Simulation summary

Crystal & Space group & experimental value & Method & Remark & Result \\
\hline
rhombohedral CsI5Rb4 & R-3m & - & PET-OMat-S (machine-learned potential) & - & Voigt–Reuss–Hill shear modulus 4.42 GPa; Young's modulus E in the Hill approximation 11.38 GPa; C11 14.48 GPa; C12 5.13 GPa; C13 7.05 GPa; C33 12.44 GPa \\
trigonal Ca6Cl6O2S & P-31m & - & MACE-MPA-0+D3(BJ) (machine-learned potential) & - & Voigt–Reuss–Hill shear modulus 15.46 GPa; Young's modulus E in the Hill approximation 39.75 GPa; highest Gamma-point phonon wavenumber of the calculated cell 339.4 cm^-1; ΔE_mix vs. P-3m1 Ca2SCl2 and P-3m1 Ca2OCl2 22.30 meV/atom; Poisson's ratio from the Hill-averaged bulk and shear moduli 0.286 \\
tetragonal As2HfNi & P4/nmm & - & PET-OMat-S (machine-learned potential) & - & Voigt–Reuss–Hill shear modulus 42.76 GPa; Young's modulus E in the Hill approximation 115.6 GPa; C11 180.4 GPa; C12 89.32 GPa; C13 119.8 GPa; C33 147.4 GPa \\
rhombohedral AlAs2In3Sb2 & R3m & - & PBEsol & - & Voigt–Reuss–Hill shear modulus 23.08 GPa; Young's modulus E in the Hill approximation 60.03 GPa; C11 82.84 GPa; C12 36.11 GPa; C13 29.72 GPa \\
rhombohedral Al2Ga2Rh3 & R-3m & - & PET-OMat-S (machine-learned potential) & - & Voigt–Reuss–Hill shear modulus 50.70 GPa; Young's modulus E in the Hill approximation 136.4 GPa; C11 236.6 GPa; C12 104.4 GPa; C13 103.1 GPa; C33 231.4 GPa \\
tetragonal Al4LaY5 & P4/mmm & - & MACE-MPA-0 (machine-learned potential) & - & Voigt–Reuss–Hill shear modulus 33.30 GPa; Young's modulus E in the Hill approximation 83.10 GPa; C11 85.68 GPa; C12 33.78 GPa; C13 45.38 GPa; C33 73.43 GPa \\
orthorhombic BrCl3Cs2I2Ta & Fmm2 & - & PBEsol & - & Voigt–Reuss–Hill shear modulus 6.16 GPa; Young's modulus E in the Hill approximation 15.54 GPa; highest Gamma-point phonon wavenumber of the calculated cell 310.4 cm^-1; ΔE_mix vs. I4/mmm Cs2TaCl4I2 and I4/mmm Cs2TaBr4I2 1.215 meV/atom; Poisson's ratio from the Hill-averaged bulk and shear moduli 0.261; polycrystalline P-wave velocity 2.009 km s⁻¹ \\
Zn3Al2Se6 & R3 & - & MACE-MPA-0 (machine-learned potential) & - & Voigt–Reuss–Hill shear modulus 24.15 GPa; Young's modulus E in the Hill approximation 61.64 GPa; C11 76.53 GPa; C12 33.04 GPa; C13 24.31 GPa; C33 97.09 GPa \\
tetragonal PdRh4V5 & P4/mmm & - & PET-OMAD-S (machine-learned potential) & - & Voigt–Reuss–Hill shear modulus 99.47 GPa; Young's modulus E in the Hill approximation 260.6 GPa; C11 412.9 GPa; C12 84.70 GPa; C13 180.0 GPa; C33 344.7 GPa \\
orthorhombic BiGaInSb & I212121 & - & MACE-MPA-0 (machine-learned potential) & - & Voigt–Reuss–Hill shear modulus 16.60 GPa; Young's modulus E in the Hill approximation 43.85 GPa; highest Gamma-point phonon wavenumber of the calculated cell 187.1 cm^-1; ΔE_mix vs. I-42d In2SbBi and I-42d Ga2SbBi 6.213 meV/atom; Poisson's ratio from the Hill-averaged bulk and shear moduli 0.321; polycrystalline P-wave velocity 3.177 km s⁻¹ \\
tetragonal Ge4SiSn & I-4m2 & - & PET-OMat-S (machine-learned potential) & - & Voigt–Reuss–Hill shear modulus 35.77 GPa; Young's modulus E in the Hill approximation 88.01 GPa; C11 107.4 GPa; C12 17.79 GPa; C13 37.88 GPa; C33 87.24 GPa \\
hexagonal Co2Sn3 & P63/mmc & - & MACE-MPA-0 (machine-learned potential) & - & Voigt–Reuss–Hill shear modulus 42.34 GPa; Young's modulus E in the Hill approximation 111.9 GPa; C11 157.8 GPa; C12 85.53 GPa; C13 81.19 GPa; C33 134.4 GPa \\
rhombohedral Ge3La7Se5Y & R3m & - & PET-OMat-S (machine-learned potential) & - & Voigt–Reuss–Hill shear modulus 33.62 GPa; Young's modulus E in the Hill approximation 85.18 GPa; highest Gamma-point phonon wavenumber of the calculated cell 170.8 cm^-1; ΔE_mix vs. R-3m La8Ge3Se5 and R-3m Y8Ge3Se5 1.813 meV/atom; Poisson's ratio from the Hill-averaged bulk and shear moduli 0.267; polycrystalline P-wave velocity 4.202 km s⁻¹ \\
orthorhombic Mo5Ta6W & Immm & - & EAM (force field) & - & Voigt–Reuss–Hill shear modulus 89.64 GPa; Young's modulus E in the Hill approximation 236.9 GPa; Poisson's ratio from the Hill-averaged bulk and shear moduli 0.322; polycrystalline P-wave velocity 4.853 km s⁻¹; aggregate shear-wave velocity VS 2.489 km s⁻¹; θD from the mean sound velocity 324.6 K \\
cubic Ca6O8Ta & Fm-3m & - & MACE-MPA-0 (machine-learned potential) & - & Voigt–Reuss–Hill shear modulus 62.26 GPa; Young's modulus E in the Hill approximation 149.9 GPa; C11 154.8 GPa; C12 49.00 GPa; C44 69.41 GPa; Poisson's ratio from the Hill-averaged bulk and shear moduli 0.204 \\
tetragonal Al2MgPt5 & I4/mmm & - & EAM (force field) & doubtful: it relaxed to a cell whose proportions differ from the given one's by over 8% & Voigt–Reuss–Hill shear modulus 53.90 GPa; Young's modulus E in the Hill approximation 149.0 GPa; C11 265.3 GPa; C12 194.3 GPa; C13 184.3 GPa; C33 250.3 GPa \\
BaLaZrTiN5 & I4/mmm & - & PET-MAD-S 1.6 (machine-learned potential) & - & Voigt–Reuss–Hill shear modulus 57.28 GPa; Young's modulus E in the Hill approximation 151.3 GPa; highest Gamma-point phonon wavenumber of the calculated cell 796.3 cm^-1; ΔE_mix vs. P4/mmm BaLaTi2N5 and P4/mmm BaLaZr2N5 3.538 meV/atom; Poisson's ratio from the Hill-averaged bulk and shear moduli 0.321; polycrystalline P-wave velocity 6.072 km s⁻¹ \\
monoclinic B2CuO5Ra & C2 & - & PBEsol & - & Voigt–Reuss–Hill shear modulus 22.76 GPa; Young's modulus E in the Hill approximation 60.38 GPa; maximum local spin moment 0.595 Bohr magnetons; Poisson's ratio from the Hill-averaged bulk and shear moduli 0.327 \\
YLuSi2 & Pm & - & PET-MAD-S 1.6 (machine-learned potential) & - & Voigt–Reuss–Hill shear modulus 60.04 GPa; Young's modulus E in the Hill approximation 144.4 GPa; ΔE_mix vs. Cmcm YSi and Cmcm LuSi 19.46 meV/atom; Poisson's ratio from the Hill-averaged bulk and shear moduli 0.203; polycrystalline P-wave velocity 5.013 km s⁻¹; aggregate shear-wave velocity VS 3.062 km s⁻¹ \\
MgZn3S2TeSe & Pm & - & r²SCAN & - & Voigt–Reuss–Hill shear modulus 25.88 GPa; Young's modulus E in the Hill approximation 67.93 GPa; highest Gamma-point phonon wavenumber of the calculated cell 347.1 cm^-1; Poisson's ratio from the Hill-averaged bulk and shear moduli 0.312; polycrystalline P-wave velocity 4.640 km s⁻¹; aggregate shear-wave velocity VS 2.424 km s⁻¹ \\
triclinic Ba4In2Se7Te & P1 & - & PET-OMAD-S (machine-learned potential) & - & Voigt–Reuss–Hill shear modulus 14.26 GPa; Young's modulus E in the Hill approximation 37.20 GPa; highest Gamma-point phonon wavenumber of the calculated cell 227.8 cm^-1; Poisson's ratio from the Hill-averaged bulk and shear moduli 0.304; polycrystalline P-wave velocity 3.026 km s⁻¹; aggregate shear-wave velocity VS 1.606 km s⁻¹ \\
ScAsTe & Pnma & - & PBEsol & - & Voigt–Reuss–Hill shear modulus 53.07 GPa; Young's modulus E in the Hill approximation 129.9 GPa; Poisson's ratio from the Hill-averaged bulk and shear moduli 0.224; polycrystalline P-wave velocity 4.843 km s⁻¹; aggregate shear-wave velocity VS 2.889 km s⁻¹; θD from the mean sound velocity 342.1 K \\
rhombohedral CoNiPtSi3 & R3m & - & PET-OMat-S (machine-learned potential) & - & Voigt–Reuss–Hill shear modulus 17.22 GPa; Young's modulus E in the Hill approximation 49.74 GPa; C11 185.6 GPa; C12 153.4 GPa; C13 137.5 GPa; C33 145.2 GPa \\
rhombohedral BaO3Ti & R3m & BaO3Ti (P4mm): shear modulus = 38 GPa (ceramic, 298 K, about 99% dense, ultrasonic), Young's modulus = 110 GPa (ceramic, poled), longitudinal speed of sound = 5470 m/s (298 K, poled ceramic, along poling axis, constant D (piezoelectrically stiffened)), transverse speed of sound = 3.16 km/s (ceramic, poled, 90° cut to poling axis); BaO3Ti (tetragonal, P4mm): Poisson's ratio = 0.332 (polycrystal, 293 K, isotropic average from single-crystal data) & PBEsol & doubtful: two programs disagree under PBEsol & Voigt–Reuss–Hill shear modulus 58.75 GPa; Young's modulus E in the Hill approximation 152.0 GPa; Poisson's ratio from the Hill-averaged bulk and shear moduli 0.294; polycrystalline P-wave velocity 5.741 km s⁻¹; aggregate shear-wave velocity VS 3.103 km s⁻¹; θD from the mean sound velocity 442.0 K \\
orthorhombic AlO8ScTa2 & Cmmm & - & MACE-MPA-0 (machine-learned potential) & - & Voigt–Reuss–Hill shear modulus 96.76 GPa; Young's modulus E in the Hill approximation 248.2 GPa; Poisson's ratio from the Hill-averaged bulk and shear moduli 0.283; polycrystalline P-wave velocity 6.847 km s⁻¹; aggregate shear-wave velocity VS 3.769 km s⁻¹; θD from the mean sound velocity 555.5 K \\
tetragonal AsBaGePd2 & I4/mmm & - & PBEsol & - & Voigt–Reuss–Hill shear modulus 37.89 GPa; Young's modulus E in the Hill approximation 99.99 GPa; C11 139.9 GPa; C12 63.44 GPa; C13 71.97 GPa; C33 136.4 GPa \\
Cu3Ag2Al4 & Imm2 & - & EAM (force field) & - & Voigt–Reuss–Hill shear modulus 38.22 GPa; Young's modulus E in the Hill approximation 103.6 GPa; highest Gamma-point phonon wavenumber of the calculated cell 278.3 cm^-1; ΔE_mix vs. I4/mmm Cu5Al4 and I4/mmm Ag5Al4 9.119 meV/atom; Poisson's ratio from the Hill-averaged bulk and shear moduli 0.355; polycrystalline P-wave velocity 5.249 km s⁻¹ \\
orthorhombic O4Pb3Sr & Cmmm & - & PBEsol & - & Voigt–Reuss–Hill shear modulus 43.86 GPa; Young's modulus E in the Hill approximation 114.6 GPa; highest Gamma-point phonon wavenumber of the calculated cell 396.4 cm^-1; Poisson's ratio from the Hill-averaged bulk and shear moduli 0.306; polycrystalline P-wave velocity 4.106 km s⁻¹; aggregate shear-wave velocity VS 2.171 km s⁻¹ \\
monoclinic Cd5SSe3Te & Pm & - & PET-OMat-S (machine-learned potential) & - & Voigt–Reuss–Hill shear modulus 15.31 GPa; Young's modulus E in the Hill approximation 41.08 GPa; highest Gamma-point phonon wavenumber of the calculated cell 255.2 cm^-1; ΔE_mix vs. Cm Cd5STe4 and Cm Cd5SSe4 5.929 meV/atom; Poisson's ratio from the Hill-averaged bulk and shear moduli 0.342; polycrystalline P-wave velocity 3.484 km s⁻¹ \\
rhombohedral Ni3PdPtZr & R3m & - & SevenNet-l3i5 (machine-learned potential) & - & Voigt–Reuss–Hill shear modulus 53.06 GPa; Young's modulus E in the Hill approximation 144.1 GPa; highest Gamma-point phonon wavenumber of the calculated cell 338.4 cm^-1; Poisson's ratio from the Hill-averaged bulk and shear moduli 0.357; polycrystalline P-wave velocity 4.623 km s⁻¹; aggregate shear-wave velocity VS 2.178 km s⁻¹ \\
hexagonal AlMn6Sn5Zr & P-6m2 & - & r²SCAN & doubtful & Voigt–Reuss–Hill shear modulus 52.40 GPa; Young's modulus E in the Hill approximation 126.6 GPa; C11 127.5 GPa; C12 34.65 GPa; C13 39.70 GPa; C33 176.3 GPa \\
RuSbAs & P21/c & - & PBEsol & - & Voigt–Reuss–Hill shear modulus 95.96 GPa; Young's modulus E in the Hill approximation 236.4 GPa; Poisson's ratio from the Hill-averaged bulk and shear moduli 0.232; polycrystalline P-wave velocity 5.584 km s⁻¹; aggregate shear-wave velocity VS 3.300 km s⁻¹ \\